GdTaO4 (space group I41/a)
functional: DFT-r2SCAN
remark: doubtful
directionally averaged hole effective mass (harmonic mean): 2.087 mₑ